DFT results

1. Sr3CaPtO6 [R-3c], holes: HSE06 with spin–orbit coupling (remark: The holes are so heavy that they may hop rather than move in bands, which the calculation assumes) maximum S²σ/τ at 300 K 6.0 ×10¹⁰ W/(m K² s), maximum S²σ/τ at 600 K 5.1 ×10¹⁰ W/(m K² s), maximum S²σ/τ at 900 K 4.4 ×10¹⁰ W/(m K² s)
2. C<sub>2</sub>H<sub>5</sub>KN<sub>3</sub>O<sub>3</sub>PS<sub>2</sub> [No. 2], electron transport: HSE06 with spin–orbit coupling (remark: The electrons are so heavy that they may hop rather than move in bands, which the calculation assumes) maximum S²σ/τ at 300 K 4.7 ×10¹⁰ W/(m K² s), maximum S²σ/τ at 600 K 5.6 ×10¹⁰ W/(m K² s), maximum S²σ/τ at 900 K 5.5 ×10¹⁰ W/(m K² s)
3. Y(NO<sub>3</sub>)<sub>3</sub> [No. 14], mobile holes (h⁺): HSE06 with spin–orbit coupling (remark: The holes are so heavy that they may hop rather than move in bands, which the calculation assumes) maximum S²σ/τ at 300 K 5.7 ×10¹⁰ W/(m K² s), maximum S²σ/τ at 600 K 5.9 ×10¹⁰ W/(m K² s), maximum S²σ/τ at 900 K 5.5 ×10¹⁰ W/(m K² s)
4. GaS2 [P-1], electrons: r2SCAN with spin–orbit coupling maximum S²σ/τ at 300 K 11 ×10¹⁰ W/(m K² s), maximum S²σ/τ at 600 K 30 ×10¹⁰ W/(m K² s), maximum S²σ/τ at 900 K 50 ×10¹⁰ W/(m K² s)